First-principles data

| crystal | space group | system | functional | remark | result |
|---|---|---|---|---|---|
| tetragonal WTaO4 | #113 | same cell size and shape as WIrO4 | r²SCAN | - | mean density of states in a window of roughly ±0.4 eV centred on E_F 0.369 states/eV per atom |
| tetragonal pentatantalum trisilicide | - | initial space group I4/mcm | GGA-PBEsol | - | mean density of states in a window of roughly ±0.4 eV centred on E_F 0.367 states/eV per atom; total-energy difference E − E_Fmmm 2.38 meV/atom |
| rhombohedral ZrNbN2 | #166 | - | r²SCAN | - | mean density of states in a window of roughly ±0.4 eV centred on E_F 0.351 states/eV per atom |
| orthorhombic Fe3CoPt3Ni5 | #25 | - | r²SCAN | - | mean density of states in a window of roughly ±0.4 eV centred on E_F 0.556 states/eV per atom; spin polarisation in the vicinity of the Fermi level -48.32 %; maximum atom-resolved spin moment 3.323 μ_B |
| hexagonal Ir11Ni | #187 | uniaxially strained by -1.2% along [1-100] | LDA | - | mean density of states in a window of roughly ±0.4 eV centred on E_F 1.285 states/eV per atom |
| Heusler MnNi2Sb | #225 | - | LDA | - | mean density of states in a window of roughly ±0.4 eV centred on E_F 0.596 states/eV per atom; spin polarisation in the vicinity of the Fermi level -14.74 %; maximum atom-resolved spin moment 3.239 μ_B |
| orthorhombic InCuO | #67 | - | GGA-PBE | doubtful: the average over energy may be far from the value at the Fermi level itself, and can even change the other way | mean density of states in a window of roughly ±0.4 eV centred on E_F 0.166 states/eV per atom |
| hexagonal rhenium sulfide selenide (ReSeS) | #187 | - | LDA | - | mean density of states in a window of roughly ±0.4 eV centred on E_F 0.720 states/eV per atom |
| cubic GeMn2O4 | #227 | - | GGA-PBEsol | not the ground state; doubtful | mean density of states in a window of roughly ±0.4 eV centred on E_F 0.193 states/eV per atom; spin polarisation in the vicinity of the Fermi level 55.55 % |
| monoclinic Ta2VNb3C6 | #12 | +2.25% (100) biaxial strain | GGA-PBEsol | - | mean density of states in a window of roughly ±0.4 eV centred on E_F 0.413 states/eV per atom; strain energy 25.23 meV/atom; average of the two in-plane principal stresses (tension taken as positive) 16.03 GPa |
| RbAu4In2 | I4/mcm | +1.6% uniaxial strain along [001], other dimensions held | GGA-PBEsol | - | mean density of states in a window of roughly ±0.4 eV centred on E_F 0.364 states/eV per atom; uniaxial normal stress (compression negative) 2.442 GPa |
| W2Mo2GeSi7 | P4mm | +2.4% biaxial strain in the (001) plane, other dimensions held | GGA-PBE | - | mean density of states in a window of roughly ±0.4 eV centred on E_F 0.145 states/eV per atom; strain energy 23.18 meV/atom; average of the two in-plane principal stresses (tension taken as positive) 10.68 GPa |